r2SCAN+rVV10 run on K2Na3TlI6 [C2/m] finished: E_hull = 12 meV per atom, cohesion energy = 2.77 eV per atom, calculated density = 4.11 g/cm3, formation energy E_f calculated with spin–orbit coupling (SOC) = -1.383 eV per atom
r2SCAN run on V3Ru3Rh2 [Pmmm] finished: ε″ (interband, 0.5 eV) = 111, ε″ (interband, 0.75 eV) = 68, ε″ (interband, 1 eV) = 53, ε″ (interband, 1.25 eV) = 47, ε″ (interband, 1.5 eV) = 42, ε″ (interband, 2 eV) = 46